O vacancy with 2 La in place of Hf and Zr beside it near the interface of orthorhombic Hf0.5Zr0.5O2(100) on amorphous SiO2, depth into orthorhombic Hf0.5Zr0.5O2 from interface 1: 0.3 Å | hybrid DFT (HSE06) (remark: one site in one model; a hybrid's energy for a metal is a doubtful reference; not checked against measurements) | passivation reaction energy (negative if exothermic) exchanging atoms with double hcp La, hcp Hf and hcp Zr (Fermi level at mid-gap of orthorhombic Hf0.5Zr0.5O2) 1.36 eV